Simulation summary

hexagonal tungsten carbide (space group P-6m2), WC-type structure, under a constant hydrostatic tension of 2 GPa, in tension along [0001], other stresses relaxed, stress and strain counted from the hydrostatic state by DFT (r2SCAN) (remark: past the first instability in r2SCAN) => minimum acoustic wave modulus ρv_min² (12.5% strain in tension) 158.9 GPa, minimum acoustic wave modulus ρv_min² (15% strain in tension) 124.1 GPa, minimum acoustic wave modulus ρv_min² (22.5% strain in tension) 45.7 GPa